Relaxed structures from a DFT study of Si2H6 adsorbed on Si-terminated NiSi2(111) precovered with 7.8 CO per nm²

They can include metastable forms and reference structures, such as a clean host or a free molecule. Learned potentials proposed many of the starting structures, and made any amorphous part.

A slab (C9H6Ni36O9Si74), relaxed in rev-vdW-DF2 with the first 54 atoms held:
134
Lattice="11.5344 0 0 -5.7672 9.9891 0 0 0 30" pbc="T T F"
Si 0 2.22 6
Si 3.845 2.22 6
Si 7.69 2.22 6
Si -1.922 5.55 6
Si 1.922 5.55 6
Si 5.767 5.55 6
Si -3.845 8.879 6
Si 0 8.879 6
Si 3.845 8.879 6
Ni 1.922 1.11 6.785
Ni 5.767 1.11 6.785
Ni 9.612 1.11 6.785
Ni 0 4.44 6.785
Ni 3.845 4.44 6.785
Ni 7.69 4.44 6.785
Ni -1.922 7.769 6.785
Ni 1.922 7.769 6.785
Ni 5.767 7.769 6.785
Si 0 0 7.57
Si 3.845 0 7.57
Si 7.69 0 7.57
Si -1.922 3.33 7.57
Si 1.922 3.33 7.57
Si 5.767 3.33 7.57
Si -3.845 6.659 7.57
Si 0 6.659 7.57
Si 3.845 6.659 7.57
Si 1.922 1.11 9.139
Si 5.767 1.11 9.139
Si 9.612 1.11 9.139
Si 0 4.44 9.139
Si 3.845 4.44 9.139
Si 7.69 4.44 9.139
Si -1.922 7.769 9.139
Si 1.922 7.769 9.139
Si 5.767 7.769 9.139
Ni 0 0 9.924
Ni 3.845 0 9.924
Ni 7.69 0 9.924
Ni -1.922 3.33 9.924
Ni 1.922 3.33 9.924
Ni 5.767 3.33 9.924
Ni -3.845 6.659 9.924
Ni 0 6.659 9.924
Ni 3.845 6.659 9.924
Si 0 2.22 10.709
Si 3.845 2.22 10.709
Si 7.69 2.22 10.709
Si -1.922 5.55 10.709
Si 1.922 5.55 10.709
Si 5.767 5.55 10.709
Si -3.845 8.879 10.709
Si 0 8.879 10.709
Si 3.845 8.879 10.709
Si 1.973 3.304 12.282
Si 5.799 3.31 12.277
Si -1.91 3.356 12.287
Si 3.891 6.639 12.268
Si -3.818 6.66 12.28
Si 0.041 6.668 12.29
Si -1.901 9.947 12.287
Si -5.757 9.982 12.276
Si 1.929 9.973 12.291
Ni 0.015 2.236 13.027
Ni 7.713 2.22 13.043
Ni 1.979 5.531 13.021
Ni 3.866 8.846 13.03
Ni 3.899 2.166 13.072
Ni 5.808 5.532 13.062
Ni -1.888 5.591 13.081
Ni -3.853 8.875 13.064
Ni 0.012 8.869 13.152
Si 1.928 1.108 13.831
Si 9.633 1.083 13.765
Si 3.897 4.403 13.817
Si 7.741 4.44 13.845
Si 0.037 4.464 13.812
Si 5.835 1.107 13.929
Si 1.968 7.745 13.859
Si 5.774 7.745 13.89
Si -1.953 7.79 13.938
Si -0.042 2.268 15.341
Si 3.882 2.12 15.426
Si 7.76 2.246 15.44
Si 2.034 5.497 15.367
Si 5.831 5.525 15.448
Si 3.907 8.868 15.413
Si -1.8 5.578 15.463
Si -0.009 8.821 15.509
Si -3.97 8.9 15.456
Ni 9.625 1.079 16.032
Ni 3.945 4.334 16.116
Ni 0.105 4.446 16.123
Ni 7.821 4.452 16.146
Ni 1.876 1.161 16.151
Ni 1.964 7.716 16.164
Ni 5.719 7.712 16.282
Ni -1.972 7.808 16.342
Ni 5.856 1.086 16.358
Si 3.688 0.021 16.918
Si 1.981 3.34 16.877
Si 5.881 3.354 16.869
Si 3.836 6.542 16.9
Si 7.675 6.619 16.906
Si 2.037 9.934 16.852
Si -1.771 3.29 17.028
Si 0.152 6.565 16.991
Si -0.006 0.743 17.36
C 5.479 8.87 17.918
C 4.991 0.698 18.135
C -1.159 7.417 18.118
C -0.944 2.098 18.511
C 2 3.332 18.716
C 6.219 3.587 18.661
C 4.038 6.07 18.683
C 7.416 6.521 18.723
C 2.223 9.863 18.689
O 5.072 8.555 19.003
O 5.214 0.841 19.29
O -1.374 7.681 19.256
O 10.283 1.982 19.662
H 1.322 6.751 19.75
O 6.4 3.65 19.801
H -1.401 4.801 19.792
O 4.064 5.735 19.789
O 2.338 9.878 19.832
O 2.047 3.422 19.868
O 7.247 6.501 19.863
Si -0.997 5.126 21.2
Si 0.821 6.621 21.161
H 0.434 7.979 21.641
H -0.638 3.858 21.895
H -2.172 5.746 21.879
H 1.956 6.117 21.991

A slab (C9H6Ni36O9Si74), relaxed in rev-vdW-DF2 with the first 54 atoms held:
134
Lattice="11.5344 0 0 -5.7672 9.9891 0 0 0 30" pbc="T T F"
Si 0 2.22 6
Si 3.845 2.22 6
Si 7.69 2.22 6
Si -1.922 5.55 6
Si 1.922 5.55 6
Si 5.767 5.55 6
Si -3.845 8.879 6
Si 0 8.879 6
Si 3.845 8.879 6
Ni 1.922 1.11 6.785
Ni 5.767 1.11 6.785
Ni 9.612 1.11 6.785
Ni 0 4.44 6.785
Ni 3.845 4.44 6.785
Ni 7.69 4.44 6.785
Ni -1.922 7.769 6.785
Ni 1.922 7.769 6.785
Ni 5.767 7.769 6.785
Si 0 0 7.57
Si 3.845 0 7.57
Si 7.69 0 7.57
Si -1.922 3.33 7.57
Si 1.922 3.33 7.57
Si 5.767 3.33 7.57
Si -3.845 6.659 7.57
Si 0 6.659 7.57
Si 3.845 6.659 7.57
Si 1.922 1.11 9.139
Si 5.767 1.11 9.139
Si 9.612 1.11 9.139
Si 0 4.44 9.139
Si 3.845 4.44 9.139
Si 7.69 4.44 9.139
Si -1.922 7.769 9.139
Si 1.922 7.769 9.139
Si 5.767 7.769 9.139
Ni 0 0 9.924
Ni 3.845 0 9.924
Ni 7.69 0 9.924
Ni -1.922 3.33 9.924
Ni 1.922 3.33 9.924
Ni 5.767 3.33 9.924
Ni -3.845 6.659 9.924
Ni 0 6.659 9.924
Ni 3.845 6.659 9.924
Si 0 2.22 10.709
Si 3.845 2.22 10.709
Si 7.69 2.22 10.709
Si -1.922 5.55 10.709
Si 1.922 5.55 10.709
Si 5.767 5.55 10.709
Si -3.845 8.879 10.709
Si 0 8.879 10.709
Si 3.845 8.879 10.709
Si 1.929 3.31 12.272
Si 5.81 3.332 12.277
Si 9.63 3.295 12.289
Si 3.873 6.643 12.274
Si -3.797 6.65 12.274
Si 0.004 6.657 12.278
Si 5.794 9.931 12.293
Si -1.888 9.977 12.274
Si 1.933 9.966 12.299
Ni 3.868 2.219 13.006
Ni 1.926 5.541 13.017
Ni 5.825 5.561 13.039
Ni 0.022 2.159 13.06
Ni 7.703 2.208 13.074
Ni -1.9 5.513 13.061
Ni 3.858 8.834 13.07
Ni -3.787 8.862 13.11
Ni 0.003 8.865 13.132
Si 3.888 4.463 13.737
Si 0.023 4.403 13.826
Si 1.968 1.098 13.851
Si 5.773 1.118 13.876
Si 9.601 1.068 13.856
Si 7.702 4.431 13.923
Si -1.895 7.705 13.945
Si 1.928 7.735 13.901
Si 5.805 7.746 13.902
Si 3.838 2.301 15.308
Si 1.918 5.504 15.347
Si -0.005 2.112 15.398
Si 5.812 5.544 15.443
Si 7.65 2.232 15.474
Si -1.857 5.493 15.456
Si 3.832 8.734 15.45
Si -3.752 8.912 15.471
Si -0.016 8.908 15.504
Ni 3.893 4.519 15.99
Ni 9.563 1.049 16.146
Ni 0.08 4.326 16.138
Ni 5.712 1.175 16.209
Ni 5.894 7.821 16.245
Ni 1.994 1.149 16.261
Ni 7.781 4.403 16.289
Ni 1.887 7.698 16.255
Ni -1.854 7.676 16.398
Si 11.452 0.011 16.865
Si 3.886 0.104 16.931
Si -1.836 3.26 16.868
Si 0.063 6.511 16.94
Si 7.703 6.609 16.924
Si 1.895 9.972 16.905
Si 1.976 3.322 16.957
Si 5.083 3.134 17.445
Si 3.453 6.315 17.385
C 6.903 3.688 17.91
C 3.44 3.97 17.933
C 4.963 7.422 17.949
C 1.192 0.68 18.095
C -1.798 8.657 18.16
C 7.468 0.068 18.736
C -1.758 3.084 18.749
O 3.269 5.162 18.67
C 0.042 6.099 18.747
C 7.758 6.396 18.764
O 7.434 3.32 18.941
O 5.127 7.825 19.067
O 1.499 0.765 19.234
O -1.648 8.408 19.311
O -1.364 2.931 19.82
O 7.383 0.115 19.885
H 4.478 1.384 19.901
O 0.017 5.834 19.866
O -3.557 6.201 19.876
H 1.486 3.441 20.096
H 5.192 3.609 20.529
Si 4.389 2.429 20.973
Si 2.175 3.09 21.372
H 1.409 2.004 22.05
H 5.015 1.875 22.211
H 2.184 4.299 22.25

A slab (C9H6Ni36O9Si74), relaxed in rev-vdW-DF2 with the first 54 atoms held:
134
Lattice="11.5344 0 0 -5.7672 9.9891 0 0 0 30" pbc="T T F"
Si 0 2.22 6
Si 3.845 2.22 6
Si 7.69 2.22 6
Si -1.922 5.55 6
Si 1.922 5.55 6
Si 5.767 5.55 6
Si -3.845 8.879 6
Si 0 8.879 6
Si 3.845 8.879 6
Ni 1.922 1.11 6.785
Ni 5.767 1.11 6.785
Ni 9.612 1.11 6.785
Ni 0 4.44 6.785
Ni 3.845 4.44 6.785
Ni 7.69 4.44 6.785
Ni -1.922 7.769 6.785
Ni 1.922 7.769 6.785
Ni 5.767 7.769 6.785
Si 0 0 7.57
Si 3.845 0 7.57
Si 7.69 0 7.57
Si -1.922 3.33 7.57
Si 1.922 3.33 7.57
Si 5.767 3.33 7.57
Si -3.845 6.659 7.57
Si 0 6.659 7.57
Si 3.845 6.659 7.57
Si 1.922 1.11 9.139
Si 5.767 1.11 9.139
Si 9.612 1.11 9.139
Si 0 4.44 9.139
Si 3.845 4.44 9.139
Si 7.69 4.44 9.139
Si -1.922 7.769 9.139
Si 1.922 7.769 9.139
Si 5.767 7.769 9.139
Ni 0 0 9.924
Ni 3.845 0 9.924
Ni 7.69 0 9.924
Ni -1.922 3.33 9.924
Ni 1.922 3.33 9.924
Ni 5.767 3.33 9.924
Ni -3.845 6.659 9.924
Ni 0 6.659 9.924
Ni 3.845 6.659 9.924
Si 0 2.22 10.709
Si 3.845 2.22 10.709
Si 7.69 2.22 10.709
Si -1.922 5.55 10.709
Si 1.922 5.55 10.709
Si 5.767 5.55 10.709
Si -3.845 8.879 10.709
Si 0 8.879 10.709
Si 3.845 8.879 10.709
Si 1.929 3.31 12.272
Si 5.81 3.331 12.277
Si 9.629 3.294 12.289
Si -3.798 6.65 12.273
Si 3.873 6.642 12.274
Si 0.003 6.656 12.278
Si 5.793 9.93 12.294
Si -1.889 9.977 12.274
Si 1.932 9.963 12.299
Ni 3.868 2.219 13.006
Ni 1.926 5.54 13.016
Ni 5.825 5.56 13.041
Ni 0.021 2.159 13.06
Ni 7.702 2.206 13.074
Ni -1.902 5.512 13.06
Ni 3.859 8.832 13.07
Ni -3.788 8.861 13.109
Ni 0.002 8.863 13.133
Si 3.887 4.462 13.736
Si 1.968 1.098 13.848
Si 0.022 4.403 13.825
Si 5.772 1.116 13.877
Si 9.6 1.066 13.856
Si 7.702 4.428 13.923
Si -1.897 7.704 13.947
Si 1.928 7.735 13.901
Si 5.805 7.745 13.904
Si 3.839 2.299 15.307
Si 1.917 5.505 15.345
Si -0.008 2.112 15.398
Si 5.813 5.541 15.445
Si 7.648 2.226 15.474
Si -1.861 5.493 15.455
Si 3.832 8.732 15.452
Si -3.754 8.913 15.471
Si -0.019 8.903 15.506
Ni 3.892 4.519 15.99
Ni 9.564 1.045 16.146
Ni 0.077 4.329 16.135
Ni 5.708 1.169 16.209
Ni 5.896 7.818 16.25
Ni 1.992 1.15 16.254
Ni 7.781 4.396 16.288
Ni 1.887 7.696 16.255
Ni -1.859 7.674 16.402
Si 11.455 0.008 16.87
Si 3.881 0.101 16.932
Si -1.835 3.258 16.866
Si 1.975 3.324 16.945
Si 0.062 6.511 16.943
Si 7.701 6.603 16.926
Si 1.893 9.971 16.904
Si 5.076 3.133 17.446
Si 3.451 6.315 17.385
C 6.903 3.666 17.905
C 3.43 3.969 17.935
C 4.967 7.412 17.953
C 1.189 0.702 18.093
C -1.822 8.655 18.164
C 7.488 0.045 18.738
C -1.742 3.086 18.743
O 3.255 5.162 18.668
C 0.06 6.12 18.755
C 7.764 6.348 18.761
O 7.435 3.282 18.929
O 5.137 7.805 19.073
O 1.49 0.82 19.231
O -1.701 8.404 19.318
O -1.351 2.947 19.817
O 7.421 0.077 19.889
H 4.556 1.45 19.927
O 0.045 5.871 19.878
O 7.995 6.124 19.865
H 1.514 3.463 20.213
H 5.209 3.701 20.537
Si 4.459 2.494 21
Si 2.234 3.074 21.459
H 1.511 1.939 22.103
H 5.135 1.962 22.221
H 2.227 4.243 22.389

A slab (C9H6Ni36O9Si74), relaxed in rev-vdW-DF2 with the first 54 atoms held:
134
Lattice="11.5344 0 0 -5.7672 9.9891 0 0 0 30" pbc="T T F"
Si 0 2.22 6
Si 3.845 2.22 6
Si 7.69 2.22 6
Si -1.922 5.55 6
Si 1.922 5.55 6
Si 5.767 5.55 6
Si -3.845 8.879 6
Si 0 8.879 6
Si 3.845 8.879 6
Ni 1.922 1.11 6.785
Ni 5.767 1.11 6.785
Ni 9.612 1.11 6.785
Ni 0 4.44 6.785
Ni 3.845 4.44 6.785
Ni 7.69 4.44 6.785
Ni -1.922 7.769 6.785
Ni 1.922 7.769 6.785
Ni 5.767 7.769 6.785
Si 0 0 7.57
Si 3.845 0 7.57
Si 7.69 0 7.57
Si -1.922 3.33 7.57
Si 1.922 3.33 7.57
Si 5.767 3.33 7.57
Si -3.845 6.659 7.57
Si 0 6.659 7.57
Si 3.845 6.659 7.57
Si 1.922 1.11 9.139
Si 5.767 1.11 9.139
Si 9.612 1.11 9.139
Si 0 4.44 9.139
Si 3.845 4.44 9.139
Si 7.69 4.44 9.139
Si -1.922 7.769 9.139
Si 1.922 7.769 9.139
Si 5.767 7.769 9.139
Ni 0 0 9.924
Ni 3.845 0 9.924
Ni 7.69 0 9.924
Ni -1.922 3.33 9.924
Ni 1.922 3.33 9.924
Ni 5.767 3.33 9.924
Ni -3.845 6.659 9.924
Ni 0 6.659 9.924
Ni 3.845 6.659 9.924
Si 0 2.22 10.709
Si 3.845 2.22 10.709
Si 7.69 2.22 10.709
Si -1.922 5.55 10.709
Si 1.922 5.55 10.709
Si 5.767 5.55 10.709
Si -3.845 8.879 10.709
Si 0 8.879 10.709
Si 3.845 8.879 10.709
Si 1.976 3.309 12.283
Si 5.802 3.312 12.277
Si -1.906 3.352 12.286
Si 3.893 6.643 12.267
Si -3.812 6.655 12.278
Si 0.037 6.672 12.292
Si -5.756 9.978 12.277
Si -1.908 9.952 12.289
Si 1.924 9.974 12.293
Ni 0.022 2.232 13.021
Ni 7.716 2.221 13.043
Ni 1.979 5.542 13.019
Ni 3.863 8.85 13.036
Ni 3.901 2.176 13.081
Ni 5.813 5.536 13.054
Ni -1.885 5.581 13.09
Ni -3.854 8.865 13.064
Ni 0 8.874 13.151
Si 1.936 1.099 13.822
Si 9.638 1.088 13.765
Si 3.9 4.414 13.808
Si 0.047 4.458 13.812
Si 5.835 1.111 13.934
Si 7.739 4.436 13.855
Si 5.769 7.744 13.893
Si -1.957 7.78 13.945
Si 1.959 7.757 13.857
Si -0.024 2.251 15.331
Si 3.885 2.135 15.441
Si 7.763 2.227 15.44
Si 2.039 5.517 15.36
Si 5.845 5.523 15.434
Si 3.898 8.871 15.419
Si -1.789 5.543 15.472
Si -0.037 8.822 15.511
Si -3.97 8.874 15.462
Ni 9.639 1.088 16.032
Ni 1.902 1.13 16.135
Ni 0.134 4.429 16.123
Ni 3.951 4.358 16.103
Ni 7.821 4.433 16.163
Ni 1.944 7.74 16.163
Ni 5.7 7.705 16.287
Ni 5.852 1.092 16.37
Ni -1.978 7.765 16.358
Si 2 3.329 16.862
Si 5.882 3.36 16.876
Si 3.817 6.549 16.89
Si 7.667 6.601 16.914
Si 2.04 9.942 16.863
Si -2.063 9.975 16.919
Si -1.755 3.279 17.037
Si 0.156 6.557 16.982
Si 0.015 0.762 17.354
C 5.415 8.899 17.887
C 5.002 0.655 18.143
C -1.178 7.311 18.141
C -0.771 2.223 18.512
C 2.35 3.041 18.647
C 8.078 0.11 18.687
C 5.931 3.634 18.694
C 3.763 6.263 18.728
C 7.252 6.623 18.707
O 4.9 8.607 18.937
O 5.24 0.761 19.3
O -1.444 7.468 19.286
O -0.88 2.231 19.704
H 0.634 5.292 19.657
O 8.211 0.305 19.812
O 2.618 2.905 19.762
O 5.932 3.758 19.842
H 8.937 4.459 19.795
O 3.628 5.953 19.831
O 6.901 6.673 19.804
Si 0.191 5.26 21.093
Si -2.081 4.662 21.191
H 0.431 6.614 21.671
H 1.053 4.273 21.806
H -2.871 5.77 21.803
H 9.226 3.418 21.978

A slab (C9H6Ni36O9Si74), relaxed in rev-vdW-DF2 with the first 54 atoms held:
134
Lattice="11.5344 0 0 -5.7672 9.9891 0 0 0 30" pbc="T T F"
Si 0 2.22 6
Si 3.845 2.22 6
Si 7.69 2.22 6
Si -1.922 5.55 6
Si 1.922 5.55 6
Si 5.767 5.55 6
Si -3.845 8.879 6
Si 0 8.879 6
Si 3.845 8.879 6
Ni 1.922 1.11 6.785
Ni 5.767 1.11 6.785
Ni 9.612 1.11 6.785
Ni 0 4.44 6.785
Ni 3.845 4.44 6.785
Ni 7.69 4.44 6.785
Ni -1.922 7.769 6.785
Ni 1.922 7.769 6.785
Ni 5.767 7.769 6.785
Si 0 0 7.57
Si 3.845 0 7.57
Si 7.69 0 7.57
Si -1.922 3.33 7.57
Si 1.922 3.33 7.57
Si 5.767 3.33 7.57
Si -3.845 6.659 7.57
Si 0 6.659 7.57
Si 3.845 6.659 7.57
Si 1.922 1.11 9.139
Si 5.767 1.11 9.139
Si 9.612 1.11 9.139
Si 0 4.44 9.139
Si 3.845 4.44 9.139
Si 7.69 4.44 9.139
Si -1.922 7.769 9.139
Si 1.922 7.769 9.139
Si 5.767 7.769 9.139
Ni 0 0 9.924
Ni 3.845 0 9.924
Ni 7.69 0 9.924
Ni -1.922 3.33 9.924
Ni 1.922 3.33 9.924
Ni 5.767 3.33 9.924
Ni -3.845 6.659 9.924
Ni 0 6.659 9.924
Ni 3.845 6.659 9.924
Si 0 2.22 10.709
Si 3.845 2.22 10.709
Si 7.69 2.22 10.709
Si -1.922 5.55 10.709
Si 1.922 5.55 10.709
Si 5.767 5.55 10.709
Si -3.845 8.879 10.709
Si 0 8.879 10.709
Si 3.845 8.879 10.709
Si 7.686 0.006 12.287
Si -1.868 3.323 12.29
Si 1.96 3.307 12.264
Si 5.797 3.342 12.279
Si 0.037 6.629 12.272
Si -3.8 6.665 12.292
Si 3.874 6.662 12.272
Si -5.75 9.96 12.276
Si -1.9 9.961 12.282
Ni 3.875 2.209 13.035
Ni 1.976 5.53 13.033
Ni 5.801 5.567 13.048
Ni 3.825 8.889 13.034
Ni 0.057 2.172 13.064
Ni 7.727 2.26 13.069
Ni -1.878 5.548 13.106
Ni 0.009 8.82 13.075
Ni -3.825 8.879 13.099
Si 5.804 1.083 13.747
Si 0.068 4.405 13.825
Si 3.902 4.422 13.822
Si 5.74 7.787 13.821
Si 1.996 1.104 13.899
Si 9.629 1.106 13.852
Si 7.714 4.48 13.882
Si 1.945 7.734 13.891
Si -1.906 7.764 13.938
Si 0.079 2.079 15.407
Si 3.937 2.208 15.415
Si 7.714 2.314 15.395
Si -1.765 5.479 15.441
Si 2.067 5.484 15.395
Si 5.846 5.558 15.431
Si 3.714 8.923 15.42
Si 0.085 8.798 15.455
Si -3.866 8.879 15.458
Ni 5.833 1.044 15.994
Ni 0.162 4.316 16.133
Ni 4.008 4.398 16.14
Ni 5.704 7.82 16.099
Ni 9.581 1.16 16.197
Ni 2.034 1.072 16.34
Ni 7.782 4.512 16.301
Ni -1.924 7.73 16.343
Ni 1.933 7.674 16.302
Si -1.777 9.979 16.841
Si 2.074 3.322 16.91
Si 0.135 6.448 16.919
Si 3.906 6.613 16.886
Si 7.614 6.724 16.86
Si 5.889 3.231 16.995
Si -1.681 3.263 16.973
Si 5.595 9.93 16.963
Si 7.661 0.719 17.408
C 1.804 8.788 17.984
C 1.217 0.604 18.097
C 8.592 4.17 18.09
C -1.164 7.159 18.121
C 6.692 2.128 18.524
C 7.116 7.07 18.614
C 4.242 0.118 18.667
C 2.565 3.444 18.683
C 3.953 6.408 18.709
O 1.624 8.419 19.103
O 8.427 4.504 19.216
O 1.492 0.68 19.251
O -1.458 7.2 19.267
H -0.412 3.108 19.598
H 4.704 9.565 19.621
O 6.398 2.107 19.682
O 6.911 7.335 19.716
O 4.387 0.171 19.804
O 2.854 3.523 19.798
O 3.983 6.29 19.857
H 8.416 0.657 20.263
Si 9.825 0.417 20.685
Si -0.63 2.483 20.948
H 0.698 2.331 21.607
H -1.486 3.399 21.756
H 4.054 9.628 21.958

A slab (C9Ni36O9Si72), relaxed in rev-vdW-DF2 with the first 54 atoms held:
126
Lattice="11.5344 0 0 -5.7672 9.9891 0 0 0 30" pbc="T T F"
Si 0 2.22 6
Si 3.845 2.22 6
Si 7.69 2.22 6
Si -1.922 5.55 6
Si 1.922 5.55 6
Si 5.767 5.55 6
Si -3.845 8.879 6
Si 0 8.879 6
Si 3.845 8.879 6
Ni 1.922 1.11 6.785
Ni 5.767 1.11 6.785
Ni 9.612 1.11 6.785
Ni 0 4.44 6.785
Ni 3.845 4.44 6.785
Ni 7.69 4.44 6.785
Ni -1.922 7.769 6.785
Ni 1.922 7.769 6.785
Ni 5.767 7.769 6.785
Si 0 0 7.57
Si 3.845 0 7.57
Si 7.69 0 7.57
Si -1.922 3.33 7.57
Si 1.922 3.33 7.57
Si 5.767 3.33 7.57
Si -3.845 6.659 7.57
Si 0 6.659 7.57
Si 3.845 6.659 7.57
Si 1.922 1.11 9.139
Si 5.767 1.11 9.139
Si 9.612 1.11 9.139
Si 0 4.44 9.139
Si 3.845 4.44 9.139
Si 7.69 4.44 9.139
Si -1.922 7.769 9.139
Si 1.922 7.769 9.139
Si 5.767 7.769 9.139
Ni 0 0 9.924
Ni 3.845 0 9.924
Ni 7.69 0 9.924
Ni -1.922 3.33 9.924
Ni 1.922 3.33 9.924
Ni 5.767 3.33 9.924
Ni -3.845 6.659 9.924
Ni 0 6.659 9.924
Ni 3.845 6.659 9.924
Si 0 2.22 10.709
Si 3.845 2.22 10.709
Si 7.69 2.22 10.709
Si -1.922 5.55 10.709
Si 1.922 5.55 10.709
Si 5.767 5.55 10.709
Si -3.845 8.879 10.709
Si 0 8.879 10.709
Si 3.845 8.879 10.709
Si 7.686 0.007 12.284
Si -1.868 3.328 12.291
Si 1.963 3.31 12.264
Si 5.796 3.343 12.279
Si 0.038 6.63 12.272
Si -3.802 6.669 12.294
Si 3.875 6.662 12.271
Si -5.749 9.964 12.276
Si -1.898 9.961 12.282
Ni 3.875 2.208 13.034
Ni 1.977 5.532 13.037
Ni 3.826 8.889 13.027
Ni 0.06 2.179 13.063
Ni 7.725 2.263 13.067
Ni -1.88 5.553 13.105
Ni 5.799 5.566 13.053
Ni 0.013 8.821 13.077
Ni -3.826 8.886 13.103
Si 5.803 1.085 13.746
Si 9.63 1.109 13.837
Si 0.066 4.414 13.824
Si 3.903 4.419 13.827
Si 5.742 7.787 13.817
Si 1.995 1.111 13.903
Si 7.716 4.483 13.881
Si 1.948 7.735 13.895
Si -1.904 7.77 13.937
Si 0.081 2.101 15.404
Si 3.94 2.2 15.415
Si 7.71 2.329 15.391
Si -1.767 5.497 15.443
Si 2.071 5.484 15.402
Si 5.846 5.547 15.438
Si 3.723 8.922 15.403
Si 0.097 8.795 15.458
Si -3.867 8.891 15.463
Ni 5.835 1.039 15.993
Ni 0.155 4.338 16.134
Ni 4.01 4.381 16.145
Ni 5.708 7.817 16.093
Ni 9.586 1.165 16.172
Ni 7.787 4.517 16.303
Ni -1.922 7.75 16.342
Ni 1.955 7.672 16.317
Ni 2.014 1.088 16.353
Si 3.979 0.003 16.842
Si 2.068 3.335 16.911
Si 0.141 6.469 16.934
Si 3.919 6.602 16.885
Si 7.619 6.728 16.853
Si 5.608 9.937 16.924
Si 5.902 3.21 17.037
Si -1.69 3.269 16.959
Si 7.671 0.673 17.342
C 1.899 8.783 18.005
C 1.15 0.631 18.129
C 8.606 4.189 18.093
C -1.154 7.219 18.123
C 6.809 2.049 18.546
C 7.136 7.08 18.61
C 4.196 0.213 18.663
C 2.414 3.494 18.714
C 4.002 6.342 18.702
O 1.829 8.451 19.146
O 8.452 4.551 19.21
O 1.382 0.753 19.285
O -1.426 7.309 19.272
O 6.577 2.005 19.712
O 6.949 7.367 19.71
O 4.296 0.352 19.799
O 2.621 3.588 19.844
O 4.058 6.199 19.846
